Q: What does r2SCAN+rVV10 give for Cu(100) on a LaSF(101) substrate, coincidence cell 3 (remark: this method failed a lab check: work of separation)?
A: The work of separation (WoS) is 1.21 J/m2.

Q: What does r2SCAN+rVV10 give for MgSiAs2(100) on a hexagonal MoTe2(0001) substrate?
A: The work of separation (WoS) is 0.385 J/m2, the closest atomic contact across the interface is 3.05 angstrom and the interfacial dipole is 0.173 eV.

Q: What does r2SCAN+rVV10 give for R3m InSe(0001) on I4/mmm Ba3In2O6(001)?
A: The work of separation (WoS) is 0.302 J/m2, the closest atomic contact across the interface is 3.18 angstrom and the interfacial dipole is 0.337 eV.

Q: What does r2SCAN+rVV10 give for SnS2(0001) on a CuGaS2(101) substrate?
A: The work of separation (WoS) is 0.295 J/m2, the closest atomic contact across the interface is 2.22 angstrom and the interfacial dipole is 0.0674 eV.

Task: estimate the r2SCAN+rVV10 result for SrN2O6(100) on a CaHI(001) substrate.
Answer: work of separation (WoS) 0.147 J/m2, closest atomic contact across the interface 3.35 angstrom and interfacial dipole 0.151 eV

Q: What does r2SCAN+rVV10 give for F-43m ZnSe(110) on R-3m SrZrN2(10-14)?
A: The work of separation (WoS) is 0.810 J/m2, the closest atomic contact across the interface is 1.93 angstrom and the interfacial dipole is 2.34 eV.

Q: What does r2SCAN+rVV10 give for SrTe(100) on a Ba2NF(01-12) substrate, coincidence cell 2?
A: The work of separation (WoS) is 0.278 J/m2, the closest atomic contact across the interface is 3.72 angstrom and the interfacial dipole is 0.475 eV.

Task: estimate the r2SCAN+rVV10 result for P-6c2 BaTiSi3O9(11-20) on P42/mnm SnO2(101).
Answer: work of separation (WoS) 1.27 J/m2, closest atomic contact across the interface 1.65 angstrom and interfacial dipole -0.148 eV

Q: What does r2SCAN+rVV10 give for rhombohedral CuAlO2(01-12) on a Ge(110) substrate, coincidence cell 2?
A: The work of separation (WoS) is 0.658 J/m2, the closest atomic contact across the interface is 2.08 angstrom and the interfacial dipole is -0.518 eV.

Q: What does r2SCAN+rVV10 give for I-42d CuAlS2(110) on I-4 Cu2ZnSnS4(100)?
A: The work of separation (WoS) is 0.642 J/m2, the closest atomic contact across the interface is 2.14 angstrom and the interfacial dipole is 0.509 eV.

Task: estimate the r2SCAN+rVV10 result for TiSi(001) on a KBr(110) substrate (remark: this method failed a lab check: work of separation).
Answer: work of separation (WoS) 0.680 J/m2

Q: What does r2SCAN+rVV10 give for Na(110) on a monoclinic HfO2(111) substrate (remark: this method failed a lab check: work of separation)?
A: The work of separation (WoS) is 0.632 J/m2.